First-principles data

[optB88-vdW//rev-vdW-DF2] SiH2I2(ads) → SiHI2(ads) + H(ads) on NiSi2(111) (Si termination, Cl precoverage 8.7 nm⁻²), A = 1.15 nm² (remark: the same calculation in rev-vdW-DF2 missed its lab check on clean surfaces' barriers; the surface itself rearranges; an adsorbed state may be short-lived; the layer rearranges into a higher form than its reference, and a lower one may exist): reverse activation energy relative to the separately adsorbed products = 1.16 eV
[optB88-vdW//rev-vdW-DF2] Cl–H bond cleavage (HCl* → Cl* + H*) on the N-covered (7.2 atoms/nm²) Si termination of tetragonal WSi2(112), A = 1.24 nm² (remark: the same calculation in rev-vdW-DF2 missed its lab check on clean surfaces' barriers; the surface itself rearranges; the saddle has no imaginary mode on a rigid slab): reverse activation energy relative to the separately adsorbed products = 1.99 eV
[optB88-vdW//rev-vdW-DF2] loss of one H atom from adsorbed HCOOH to the Mo(321) surface, leaving HCOO* and H*, at a (CH3)3CN precoverage of 3.0 per nm², A = 1.67 nm² (remark: the same calculation in rev-vdW-DF2 missed its lab check on clean surfaces' barriers; the layer rearranges into a higher form than its reference, and a lower one may exist; the layer has a lower arrangement that the search missed; counts from the reactant's rearranged layer; the search may have missed a lower arrangement of the layer): reverse activation energy relative to the separately adsorbed products = 2.39 eV
[rev-vdW-DF2] reaction CHC* → CH* + C* on Ru/Si-terminated CsCl-type RuSi(110) precovered with 14.4 Si per nm², A = 0.97 nm² (remark: this method missed its lab check on clean surfaces' barriers; the surface itself rearranges; an adsorbed state may be short-lived): reverse activation energy relative to the separately adsorbed products = 2.84 eV
[optB88-vdW//rev-vdW-DF2] the reaction CH3CH2I* → CH2CH2I* + H* on Ru(0001) precovered with 4.9 C2H5 per nm², 1.02 nm² cell (remark: the same calculation in rev-vdW-DF2 missed its lab check on clean surfaces' barriers; an adsorbed state may be short-lived; the layer has a lower arrangement that the search missed; the barrier may be too high, as the path starts above the reactants' lowest state; the search may have missed a lower arrangement of the layer): reverse activation energy relative to the separately adsorbed products = 0.59 eV
[optB88-vdW//rev-vdW-DF2] reaction Si3H8* → SiH3SiH2* + SiH3* on Si-terminated CoSi2(111) precovered with 2.7 Me-amd per nm², 1.49 nm² cell, Me-amd: N,N'-dimethylacetamidinate (remark: the same calculation in rev-vdW-DF2 missed its lab check on clean surfaces' barriers; the layer rearranges into a higher form than its reference, and a lower one may exist; the layer has a lower arrangement that the search missed; the barrier may be too high, as the path starts above the reactants' lowest state): reverse activation energy relative to the separately adsorbed products = 2.62 eV
[optB88-vdW//rev-vdW-DF2] the reaction SiH2Cl2* → SiH2Cl* + Cl* on Co/Si-terminated CoSi(100) precovered with 1.3 iPr-amd per nm², 1.56 nm² cell, iPr-amd: N,N'-diisopropylacetamidinate (remark: the same calculation in rev-vdW-DF2 missed its lab check on clean surfaces' barriers; the barrier may be too high, as the path starts above the reactants' lowest state): reverse activation energy relative to the separately adsorbed products = 0.90 eV, apparent activation energy relative to the gas-phase reactant = -1.13 eV
[rev-vdW-DF2] the reaction CH2CHCH* → CH2CCH* + H* on Al/Rh-terminated RhAl(110) precovered with 5.9 Al(CH3) per nm², 1.01 nm² cell (remark: this method missed its lab check on clean surfaces' barriers; an adsorbed state may be short-lived; the barrier may be far too high, as the path may not begin at the reactant's lowest pose; the layer rearranges into a higher form than its reference, and a lower one may exist; only an estimate, as no saddle converged): reverse activation energy relative to the separately adsorbed products = 0.89 eV
[optB88-vdW//rev-vdW-DF2] reaction H2* → 2 H* on Al-terminated θ-CuAl2(001) precovered with 21.9 H per nm², A = 1.46 nm² (remark: the same calculation in rev-vdW-DF2 missed its lab check on clean surfaces' barriers; the surface itself rearranges; the layer rearranges into a higher form than its reference, and a lower one may exist): reverse activation energy relative to the separately adsorbed products = 0.84 eV, apparent activation energy relative to the gas-phase reactant = 1.46 eV, change in apparent activation energy relative to the clean surface, both measured from the gas phase = 0.84 eV
[rev-vdW-DF2] reaction Si3H8* → SiH3SiHSiH3* + H* on Si-terminated tetragonal MoSi2(112) precovered with 3.6 (Cp) per nm², A = 1.65 nm² (remark: this method missed its lab check on clean surfaces' barriers; the layer rearranges into a higher form than its reference, and a lower one may exist; the barrier may be too high, as the path starts above the reactants' lowest state; the search may have missed a lower arrangement of the layer): reverse activation energy relative to the separately adsorbed products = 1.05 eV
[rev-vdW-DF2] reaction NH* → H* + N* on Al/Ni-terminated NiAl(110) precovered with 7.5 Al(CH3) per nm², A = 0.94 nm² (remark: this method missed its lab check on clean surfaces' barriers; the barrier may be too high, as the path starts above the reactants' lowest state; the surface itself rearranges; the layer rearranges into a higher form than its reference, and a lower one may exist): reverse activation energy relative to the separately adsorbed products = 1.99 eV, change in apparent activation energy relative to the clean surface, both measured from the gas phase = 1.65 eV
[RPBE//rev-vdW-DF2] the reaction Si2H6* → SiH3SiH2* + H* on Ni/Si-terminated NiSi(111) precovered with 0.6 iPr-dad per nm², 1.54 nm² cell, iPr-dad: 1,4-diisopropyl-1,4-diazabutadiene: reverse activation energy relative to the separately adsorbed products = 1.44 eV, apparent activation energy relative to the gas-phase reactant = 0.48 eV